[r²SCAN-D4//PBE0-D3(BJ)] gas-phase reaction Zr(OiPr)4 → Zr(OH)(OiPr)3 + propene (remark: not checked against measurements; a structure keeps a stray imaginary mode): reaction enthalpy ΔH_r at T = 298 K = 73.4 kJ mol⁻¹
[ωB97M-V//ωB97X-D3(BJ)] fragmentation pathway [MoSF]⁺ → MoF + [S]⁺ (gas phase) (remark: not checked against measurements): fragmentation energy at 0 K = 6.40 eV
[transition-state theory on rev-vdW-DF2//r²SCAN+rVV10] amorphous SiO2 with 4.1 OH per nm², HfCl4 adsorbed on a full inhibitor layer of 2,2,6,6-tetramethyl-3,5-heptanedione (enol) (bound by Hthd + OH* → C11H19O2* + H2O; 1.4 per nm²), less one molecule per cell,, 1.45 nm² cell, gas at 10 Pa (remark: not checked against measurements; one patch of a glass that a learned potential made; the slab has a lower form; with estimated vibrations): common logarithm of the fraction of sites occupied by the intact molecule at equilibrium at 250 °C, disregarding reactions = -2.0
[LAK on r²SCAN geometries] amorphous In-Ga oxide (In:Ga = 3:1), O atom (bonded to 4 In at 2.11 to 2.34 Å), defect-free, quenched sample 4 (remark: such values missed their lab check; a learned potential made the glass): C_Q(¹⁷O) = 2.85 MHz
[r²SCAN+rVV10] clean (110) surface of tungsten, reaction MoCl5 → MoCl4* + Cl* at a full inhibitor layer of C6H6 (bound by C6H6 → C6H5* + ½ H2; 2.7 per nm²), 1.48 nm² cell (remark: the inhibitors move aside, over an unknown barrier): d_TS(Mo–Cl), reacting atoms = 3.48 Å, d_TS(Mo–W), reacting atoms = 3.41 Å, d_TS(Cl–W), reacting atoms = 2.54 Å
[r²SCAN+rVV10] bare Si(100), with buckled dimers (p(2×2)), reaction AlMe3 → AlMe2* + Me* (dissociative adsorption), 1.18 nm² cell: length of the new aluminum–silicon bond in the reaction product = 2.43 Å, length of the new carbon–silicon bond in the reaction product = 1.88 Å
[DFT (LDA)] wurtzite AlN with In on 8.33% of the cation sites, (0001) film at -1% biaxial strain, one quasi-random Al44In4N48 cell (remark: not checked against measurements): longitudinal wave velocity along the c axis at constant electric displacement = 10.35 km s⁻¹
[HSE06+D3(BJ)//r²SCAN+rVV10] Ru_4 cluster on 1L-WSe2, unreacted with the surface (remark: the same calculation in r2SCAN+rVV10 missed its lab check): energy of the heaped or upright form less the flat-lying form = -0.25 eV
[rev-vdW-DF2//r²SCAN+rVV10] TiN(100), initially unterminated, after 1.4 N/nm² were exchanged for 2 O each, reaction N(surface) + O2(g) → 2 O(surface) + 1/2 N2(g), 0.71 nm² cell (remark: not checked against measurements; a rebuilt layer, which a real surface needn't reach): coverage-averaged reaction energy, 0 → this coverage = -5.35 eV
[DFT-r2SCAN] amorphous multicomponent oxide with In, Ga and Zn cations in a mole ratio of 4:1:1, O atom (bonded to 2 In and 2 Zn; 2.59 Å from the defect) at interstitial H (charge -1; as H on metal; nearest metals In at 1.8 Å, Zn at 2.1 Å, In at 2.6 Å, Zn at 2.8 Å and In at 3.0 Å) (remark: not checked against measurements; a learned potential made the glass; usually not the lowest form at this charge; without the cell's charged background, about 0.2 eV higher per unit of positive charge; with the core hole its sign may differ): ΔE_B(O 1s, initial state) with respect to the pristine-film O average = 0.12 eV, initial-state O 1s core-level binding energy shift relative to the same atom in the defect-free structure = -0.01 eV
[HSE06 ΔSCF on r²SCAN+rVV10 geometries] hydroxylated α-Al2O3(0001) (15.3 bridging OH/nm²), Si atom (in Cl5Si2; bonded to 2 Cl and Si, and to 3 O of the surface) of the adsorbed product of the step O-H* + Si2Cl6 → O-Si(SiCl3)Cl2* + HCl (SiCl3 = trichlorosilyl), coverage 0.73 per nm² (remark: not checked against measurements; the product may have lower forms): ΔBE(Si 2p3/2) vs. Si bonded to 3 Cl and Si in Si2Cl6(g) = -2.86 eV
[transition-state theory on r²SCAN+rVV10] In2O3(111) (bixbyite, Ia-3, fluorinated surface, 3.4 F/nm²), ligand transfer F* + SiCl2(CH3)2 → Cl* + SiFCl(CH3)2, which hands Cl to a top In atom (originally bonded to 3 O and 3 F), 1.78 nm² cell (remark: this method missed its lab check on barriers): lg(r/s⁻¹) per free surface site at 150 °C, starting from the gas at a pressure of 1 Torr = -4.4, lg(r/s⁻¹) per free surface site at 250 °C, starting from the gas at a pressure of 1 Torr = -3.6, lg(r/s⁻¹) per free surface site at 350 °C, starting from the gas at a pressure of 1 Torr = -3.0, log10 of the first-order rate constant in s⁻¹ for reaction of the adsorbed reactant at 150 °C = 2.0, log10 of the first-order rate constant in s⁻¹ for reaction of the adsorbed reactant at 250 °C = 3.8, log10 of the first-order rate constant in s⁻¹ for reaction of the adsorbed reactant at 350 °C = 5.0